Computed values

r2SCAN+rVV10 predicts that a surface Rh atom (bonded to 9 Rh, and to O of the adsorbate; 0.1 Å above the adsorbate-free surface's top heavy atom; one of 2 alike) beside intact adsorbed acetone on clean Rh(111) (θ = 1.01 nm⁻²) has a lower end of the Rh–Rh bond-length range of 2.64 Å, an upper end of the Rh–Rh bond-length range of 2.74 Å and an interatomic distance of the Rh-O bond (substrate to adsorbate) of 2.14 Å.